Computed values

Within r²SCAN, substitutional phosphorus on the selenium site (site 3 of 3) in Zn4Mg4S5Se3 in No. 156 (1 in 9) is found to have a lattice parameter a of 3.962 Å, a unit-cell edge length c of 26.21 Å, an avg. dopant–NN distance (4 neighbors) of 2.496 Å and a lattice volume change on a per-atom basis of -0.220 %.
ZnCo4 in No. 87 was studied in r²SCAN, where its lattice parameter a equals 5.624 Å, its unit-cell edge length c equals 3.557 Å, its crystallographic density Dx equals 8.887 g/cm^3, its mean nearest-neighbour distance equals 2.473 Å and its shortest interatomic distance d_min equals 2.462 Å.
Within r²SCAN, substitutional arsenic on the tellurium site (site 1 of 4) in Ga4InAgTe8 in No. 5 (12.5% As) is found to have a lattice parameter a of 8.568 Å, a unit-cell parameter b of 11.88 Å, a unit-cell edge length c of 8.520 Å, an avg. dopant–NN distance (3 neighbors) of 2.504 Å and a lattice volume change on a per-atom basis of -4.497 %.
Within HSE, substitutional bismuth on the sulfur site in Pt3Rb2S4 in No. 69 (1 in 16) is found to have a lattice parameter a of 6.446 Å, a unit-cell parameter b of 10.90 Å, a unit-cell edge length c of 13.63 Å, an avg. dopant–NN distance (3 neighbors) of 2.697 Å and a lattice volume change on a per-atom basis of 2.450 %.
Within r²SCAN, substitutional thallium on the aluminum site in AlTi3C in No. 166 (1 in 7) is found to have a lattice parameter a of 5.908 Å, a unit-cell edge length c of 7.232 Å, an avg. dopant–NN distance (12 neighbors) of 3.011 Å and a lattice volume change on a per-atom basis of 0.700 %.
Within GGA-PBEsol, substitutional gallium on the germanium site in Co3Mn2Ge in No. 164 (1 in 6) is found to have a lattice parameter a of 3.987 Å, a unit-cell edge length c of 9.781 Å, an avg. dopant–NN distance (8 neighbors) of 2.466 Å and a lattice volume change on a per-atom basis of -0.162 %.
Substitutional cesium on the barium site (site 1 of 3) in Ga2Ba6O in No. 14 (1 in 24) was studied in r²SCAN, where its lattice parameter a equals 7.796 Å, its unit-cell parameter b equals 8.359 Å, its unit-cell edge length c equals 13.44 Å, its d_avg (doped site to nearest atom) equals 3.257 Å and its lattice volume change on a per-atom basis equals 1.560 %.
Cu4IrTa in No. 216 was studied in r²SCAN, where its lattice parameter a equals 6.704 Å, its crystallographic density Dx equals 13.83 g/cm^3, its mean nearest-neighbour distance equals 2.502 Å and its mean bond length at the Cu site for 6-fold coordination equals 2.370 Å.
Within GGA-PBEsol, ScNiNO in Pmmm is found to have a lattice parameter a of 3.082 Å, a unit-cell parameter b of 3.085 Å and a unit-cell edge length c of 4.178 Å.
Within r²SCAN, substitutional bismuth on the calcium site in beta-calcium nitride (1 in 18) is found to have a lattice parameter a of 6.166 Å, a unit-cell edge length c of 16.66 Å, an avg. dopant–NN distance (4 neighbors) of 2.623 Å and a lattice volume change on a per-atom basis of 0.817 %.
rubidium copper trichloride (RbCuCl3) in No. 139 was studied in r²SCAN, where its lattice parameter a equals 6.865 Å and its unit-cell edge length c equals 10.28 Å.
Within r²SCAN, Ag2Ga2SSe3 in P1 is found to have a lattice parameter a of 6.961 Å, a unit-cell parameter b of 7.204 Å, a unit-cell edge length c of 8.076 Å, a crystallographic density Dx of 5.433 g/cm^3, a mean nearest-neighbour distance of 2.390 Å and a mean bond length at the S site for 4-fold coordination of 2.446 Å.
Ca4Sr2Ba in No. 156 was studied in r²SCAN, where its lattice parameter a equals 4.102 Å, its unit-cell edge length c equals 23.83 Å, its crystallographic density Dx equals 2.261 g/cm^3, its mean nearest-neighbour distance equals 4.060 Å and its shortest interatomic distance d_min equals 3.956 Å.
Within r²SCAN, Al7As5Sb2 in No. 119 is found to have a lattice parameter a of 4.119 Å and a unit-cell edge length c of 40.69 Å.
Al4PtRh3 in No. 123 was studied in r²SCAN, where its lattice parameter a equals 2.937 Å, its unit-cell edge length c equals 12.54 Å, its crystallographic density Dx equals 9.385 g/cm^3, its mean nearest-neighbour distance equals 2.591 Å and its shortest interatomic distance d_min equals 2.578 Å.
Within r2SCAN+D3(BJ), ZnSnO3 in R3m is found to have a lattice parameter a of 3.275 Å, a unit-cell edge length c of 19.85 Å, a crystallographic density Dx of 6.269 g/cm^3, a mean nearest-neighbour distance of 2.021 Å and an average interlayer spacing of 6.618 Å.
V2Mo2S3Te5 in No. 156 was studied in rVV10, where its lattice parameter a equals 3.462 Å and its unit-cell edge length c equals 26.69 Å.
Within r²SCAN, Ba4As2ClI in No. 10 is found to have a lattice parameter a of 8.319 Å, a unit-cell parameter b of 4.801 Å and a unit-cell edge length c of 8.450 Å.
Within HSE, Na2In2SiS6 in Cc is found to have a lattice parameter a of 12.05 Å, a unit-cell parameter b of 7.957 Å and a unit-cell edge length c of 12.36 Å.
Substitutional tantalum on the titanium site in a sheet of PtTiSe4 (1 in 6) was studied in r²SCAN, where its lattice parameter a equals 3.622 Å, its unit-cell parameter b equals 6.038 Å, its vertical distance between the top and bottom atoms equals 3.397 Å, its avg. dopant–NN distance (6 neighbors) equals 2.588 Å and its relative variation of the area per atom equals 0.203 %.
Within r²SCAN, substitutional sulfur on the oxygen site (site 2 of 3) in AgPd4O8 in No. 12 (1 in 16) is found to have a lattice parameter a of 10.71 Å, a unit-cell parameter b of 6.166 Å, a unit-cell edge length c of 5.782 Å, an avg. dopant–NN distance (3 neighbors) of 2.326 Å and a lattice volume change on a per-atom basis of 1.684 %.
Within r²SCAN, In3Hf5 in No. 65 is found to have a lattice parameter a of 8.716 Å, a unit-cell parameter b of 9.003 Å and a unit-cell edge length c of 4.410 Å.
Within r²SCAN, Li substituting for Ga in AgGaTe2 in I-42d (1 in 8) is found to have a lattice parameter a of 6.290 Å, a unit-cell edge length c of 12.36 Å, an avg. dopant–NN distance (4 neighbors) of 2.697 Å and a lattice volume change on a per-atom basis of -0.332 %.
Ga substituting for Zn in TaNi9Zn2 in P4/mmm (1 in 8) was studied in GGA-PBEsol, where its lattice parameter a equals 3.571 Å, its unit-cell edge length c equals 10.57 Å, its avg. dopant–NN distance (12 neighbors) equals 2.503 Å and its lattice volume change on a per-atom basis equals 0.066 %.
Within HSE, substitutional carbon on the oxygen site (next to 1 Sn) in K2NiF4-type barium orthostannate (25% C) is found to have a lattice parameter a of 4.257 Å, a unit-cell edge length c of 13.71 Å, a d_avg (doped site to nearest atom) of 2.212 Å and a lattice volume change on a per-atom basis of 8.628 %.
Within r2SCAN+rVV10, GeSb4S7 in No. 11 is found to have a lattice parameter a of 11.34 Å, a unit-cell parameter b of 3.814 Å and a unit-cell edge length c of 13.98 Å.
Within HSE, substitutional bromine on the chlorine site in Ac2NOCl in No. 156 (1 in 9) is found to have a lattice parameter a of 4.219 Å, a unit-cell edge length c of 7.625 Å, an avg. dopant–NN distance (18 neighbors) of 3.777 Å and a lattice volume change on a per-atom basis of 0.647 %.
Within r²SCAN, TiIrSi in Pnma is found to have a lattice parameter a of 6.263 Å, a unit-cell parameter b of 3.855 Å and a unit-cell edge length c of 7.208 Å.
Substitutional sulfur on the phosphorus site in Ba2P in No. 64 (1 in 8) was studied in GGA-PBEsol, where its lattice parameter a equals 4.541 Å, its unit-cell parameter b equals 7.796 Å, its unit-cell edge length c equals 15.93 Å, its avg. dopant–NN distance (6 neighbors) equals 3.147 Å and its lattice volume change on a per-atom basis equals -1.951 %.
Within r²SCAN, substitutional cadmium on the lithium site in TiCu3LiTe4 in No. 215 (1 in 4) is found to have a lattice parameter a of 6.122 Å, an avg. dopant–NN distance (4 neighbors) of 2.789 Å and a lattice volume change on a per-atom basis of 1.757 %.
Within HSE, Al3Ga4P2As5 in No. 8 is found to have a lattice parameter a of 13.18 Å, a unit-cell parameter b of 3.977 Å and a unit-cell edge length c of 11.91 Å.
Within r²SCAN, substitutional copper on the palladium site in ZnAgPdCa in No. 160 (1 in 8) is found to have a lattice parameter a of 4.424 Å, a unit-cell edge length c of 14.63 Å, an avg. dopant–NN distance (10 neighbors) of 2.843 Å and a lattice volume change on a per-atom basis of -0.307 %.